Calculated properties

Within hybrid DFT (HSE06), a sheet of PbGeS2 (remark: doubtful: it includes the strain energy of another functional's geometry) is found to have an alloy formation energy referenced to the corresponding PbS and GeS sheets of 38.02 meV atom⁻¹.